PET-OMat-S (machine-learned potential) gives the (110) surface of RhCoAl2 (P4/mmm) (4.2 Å film) a specific surface energy of 1.96 J m⁻².
r2SCAN+rVV10 gives a neutral single vacancy (site 2 of 2) in graphite (carbon) (P6₃/mmc, no. 194) (biaxial ε_∥ = +3% on (0001), 48 atoms/cell) (remark: doubtful: the moment doesn't fit the electron count, so bands are partly filled on this k-mesh) a net magnetic moment of the simulation cell (spin only) of 2.232 μ_B and a largest single-site spin moment (m_max) of 0.276 μ_B.
DFT (LDA) predicts that magnesium cyanamide (C2/m, no. 12) has a direction-averaged hole mass m_h (harmonic mean) of 1.171 m_e.
DFT-PBE gives MgB₂TiO₆ (R3̄, no. 148) a computed maximum bandgap in the neighbourhood of the Fermi energy of 2.922 eV and a computed HOMO-LUMO energy gap ΔE_HL of 2.922 eV.
PBE+D3(BJ) gives a freestanding sheet of γ-indium monoselenide (R3m, no. 160) (1L) an average nearest-neighbor distance of 2.663 Å, a separation of the outermost nuclei along the surface normal of 5.390 Å and a cell length a of 4.027 Å.
DFT (LDA) predicts that a neutral Sb vacancy in Mg3Sb2 (P-3m1) (45-atom cell, Sb-rich) (remark: doubtful: it includes the strain energy of another functional's geometry) has a formation enthalpy of 2.39 eV.
DFT-PBE gives SnGeSTe (Cm) a computed energy band gap of 0.42 eV.
DFT-PBEsol predicts that a neutral Hf vacancy in HfAl3 (C2/m) (32-atom cell) has a mean density of states in a window of roughly ±0.4 eV centred on E_F of 0.303 states/eV per atom.
RPBE predicts that TiMoC (P3m1, no. 156) has a mean density of states in a window of roughly ±0.2 eV centred on E_F of 0.610 states/eV per atom and a Fermi velocity averaged over the Fermi surface of 1.966 10⁵ m/s.
DFT-PBE predicts that titanium-site hafnium in Ti₂NbAl₉ (C2/m, no. 12) (substitution level 1/6) has a mean density of states in a window of roughly ±0.4 eV centred on E_F of 0.337 states/eV per atom.
DFT (LDA) predicts that Li₂Pd₄ZnSn (R3̄m, no. 166) has a mean density of states in a window of roughly ±0.4 eV centred on E_F of 0.370 states/eV per atom.
PET-OMat-S (machine-learned potential) gives ZnIn2Te4 (I-42m) a volume per atom of 35.4 Å³/atom.
SevenNet-0 (machine-learned potential) predicts that the (010) Pb₂SnS₂Se surface (Cm, no. 8) (film thickness 4.3 Å) has a specific surface energy of 0.12 J m⁻².
DFT-PBEsol predicts that Zn₄TeSSe₂ (Pm, no. 6) has a computed energy band gap of 0.67 eV.
DFT-PBE predicts that neutral antisite iodine on the bismuth sublattice in AgBiAsI (R3m, no. 160) (28-site supercell) has an average outward displacement of the defect's nearest neighbors of 0.313 Å and a maximum host-atom displacement of 0.865 Å.
SevenNet-l3i5 (machine-learned potential) gives a neutral nickel vacancy defect in cubic Laves phase ZrNi₂ (24-atom cell, Ni-rich growth conditions) a formation enthalpy of 1.92 eV.
MACE-MPA-0+D3(BJ) (machine-learned potential) predicts that neutral antisite hafnium on the titanium sublattice in ordered Hf₀.₅Ti₀.₅O₂ (P2₁, no. 4) (24-atom simulation cell, with respect to the elemental phases) has a formation enthalpy of -1.82 eV.
Experiment gives PbS (Fm-3m) an electron affinity of 4.6 eV (300 K). DFT-PBE gives the (110) rock-salt lead(II) sulfide surface (film thickness 8.3 Å) a CBM depth below vacuum of 3.26 eV.
PBEsol+D3(BJ) predicts that the (112̄0) CuGaOS surface (P3m1, no. 156) (film thickness 6.9 Å) (remark: doubtful: it includes the strain energy of another functional's geometry) has a specific surface energy of 0.65 J m⁻².
rev-vdW-DF2 predicts that a sheet of PbSi3C3Sn (R3m) (2 layers) has a mean density of states in a window of roughly ±0.2 eV centred on E_F of 0.230 states/eV per atom.
DFT (r2SCAN) gives the (100) Li₂PbGeS₄ surface (I4̄2m, no. 121) (film thickness 16.2 Å) an ionization energy of 6.48 eV.
hybrid DFT (HSE06) gives the (11-20) surface of LiMgH3 (R3c) (5.0 Å film) a computed min. direct gap of 4.146 eV.
DFT-PBE gives Br substituting for Se (site 2 of 2) in Pt4TeS3Se4 (P3m1) (1 in 12) a computed HOMO-LUMO energy gap ΔE_HL of 0.000 eV.
SevenNet-l3i5 (machine-learned potential) gives neutral antisite tantalum on the niobium sublattice in MgTaNbO₆ (P4₂nm, no. 102) (36-atom simulation cell, with respect to the elemental phases) a formation enthalpy of -1.18 eV.
DFT (r2SCAN) predicts that gallium-site silicon (site 4 of 4) in Ga₄Al₄P₃As₅ (Pm, no. 6) (substitution level 1/8) (remark: doubtful) has a substitutional energy of 1.63 eV.
HSE06@PBE gives the (110) surface of CsTlClI (P4mm) (6.8 Å film) a computed min. direct gap of 4.001 eV.
DFT-PBEsol predicts that the (11-20) surface of MgZnO2 (P-6m2) (5.2 Å film) has an ionization energy of 4.90 eV.
PBE+D3(BJ) gives the neutral tellurium self-interstitial in BaZrTe₆ (Amm2, no. 38) (32-atom simulation cell, with respect to the elemental phases) a formation enthalpy of 1.25 eV.
HSE06@PBE gives a neutral tellurium vacancy defect in a sheet of WSeTe (36-site supercell) (remark: doubtful) a CBM depth below vacuum of 3.88 eV.
DFT (r2SCAN) gives Ti substituting for Zr (site 2 of 2) in HfZr3O8 (Amm2) (1 in 6) a computed maximum bandgap in the neighbourhood of the Fermi energy of 3.961 eV and a computed HOMO-LUMO energy gap ΔE_HL of 3.961 eV.
GLLB-SC gives a sheet of GeO (P4/nmm) (1 layer) a direction-averaged hole mass m_h (harmonic mean) of 8.599 m_e.
DFT-PBEsol predicts that the (010) surface of Si2GeN4 (P21/m) (6.0 Å film) has an ionization energy of 6.35 eV.